Compound; Functional; Remark; Result
film of Nb3Au on Ga2AsP(001); r2SCAN with HSE06 band edges; this method failed its lab check; "n-type Schottky barrier 0.98 eV; p-type Schottky barrier 0.83 eV"
VIr3(110) (Pm-3m) on top of GeTe(11-20) (R3m); r2SCAN+rVV10 with HSE06 band edges; this method failed a lab check: a barrier's change between two metals on one substrate; n-type Schottky barrier 0.79 eV
film of PtSi on AlN(000-1); r2SCAN with HSE06 band edges; this method failed its lab check; "n-type Schottky barrier 2.29 eV; p-type Schottky barrier 3.32 eV"
P4/mbm Nb3Si2(100) on P63mc CdSe(10-10); r2SCAN+rVV10 with HSE06 band edges; this method failed a lab check: a barrier's change between two metals on one substrate; "n-type Schottky barrier -0.21 eV; p-type Schottky barrier 1.67 eV"
film of CrB2 on H-terminated diamond(001); r2SCAN with HSE06 band edges; this method failed its lab check; "n-type Schottky barrier 5.00 eV; p-type Schottky barrier 0.30 eV"
film of NiB on Cd2SeTe(001); r2SCAN with HSE06 band edges; this method failed its lab check; "n-type Schottky barrier 0.08 eV; p-type Schottky barrier 1.02 eV"
film of Ni3B on ZnO(10-10); r2SCAN with HSE06 band edges; this method failed its lab check; "n-type Schottky barrier -0.05 eV; p-type Schottky barrier 2.55 eV"
film of Os on InP(110); r2SCAN with HSE06 band edges; "this method failed a lab check: a barrier's change between two contacts on one III–V crystal; this method failed a lab check: a barrier's change between two nitrides or other such compounds on Si or Ge"; "n-type Schottky barrier -0.13 eV; p-type Schottky barrier 1.47 eV"